WAlO4 (P2_1/c); r²SCAN; density of states within about 0.4 eV of the Fermi energy: 0.458 states/eV per atom
Pt3S8 (R-3); GFN1-xTB (tight binding); density of states within about 0.4 eV of the Fermi energy: 0.450 states/eV per atom; largest normal-mode wavenumber at the simulation cell's Brillouin-zone center: 557.8 1/cm
LaLuSeS (Cm); HSE12s; density of states within about 0.4 eV of the Fermi energy: 0.344 states/eV per atom
ordered LaSc2In0.5Ga2.5 (I4/mmm); PBEsol; density of states within about 0.4 eV of the Fermi energy: 0.594 states/eV per atom; GH: 34.58 GPa; E_VRH: 89.53 GPa; largest normal-mode wavenumber at the simulation cell's Brillouin-zone center: 249.6 1/cm; alloy formation enthalpy from the P4/mmm parent compounds LaSc2In3 and LaSc2Ga3: 13.44 meV atom⁻¹; polycrystalline Poisson's ratio ν (Hill average): 0.294
Y3AlN (Pm-3m); v2-sregTM; density of states within about 0.4 eV of the Fermi energy: 0.383 states/eV per atom
ordered Ca3Mg0.5Cd1.5In (I4mm), keeping the Ca6MgCd3Al2 lattice; LAK; density of states within about 0.4 eV of the Fermi energy: 0.520 states/eV per atom
La2Cu (Pnnm); r²SCAN; density of states within about 0.4 eV of the Fermi energy: 1.447 states/eV per atom; ħω_p (directional average): 2.550 eV; orientationally averaged ρλ figure of merit: 19.06 10⁻¹⁶ Ω m²
Y8Si5C (I-4), +2.4% equibiaxial strain in (001); rMS-RPBEl; density of states within about 0.4 eV of the Fermi energy: 0.364 states/eV per atom; strain energy Es: 13.42 meV atom⁻¹; ⟨σ∥⟩ (tension positive): 3.630 GPa
CrAgSe4 (P2/m); r²SCAN; density of states within about 0.4 eV of the Fermi energy: 0.249 states/eV per atom; largest normal-mode wavenumber at the simulation cell's Brillouin-zone center: 274.9 1/cm; maximum spin magnetic moment on a single atom: 2.933 Bohr magnetons
NbPtPd4 (P2/m); r2SCAN-L; density of states within about 0.4 eV of the Fermi energy: 0.708 states/eV per atom
Ba2LaHfO6 (C2/m); PBEsol; density of states within about 0.4 eV of the Fermi energy: 0.837 states/eV per atom; GH: 43.09 GPa; E_VRH: 114.6 GPa; polycrystalline Poisson's ratio ν (Hill average): 0.330; polycrystalline longitudinal sound velocity: 4.915 km/s; transverse acoustic velocity vT in polycrystalline form: 2.478 km/s
VCuAs (P4/nmm); PBEsol; density of states within about 0.4 eV of the Fermi energy: 0.573 states/eV per atom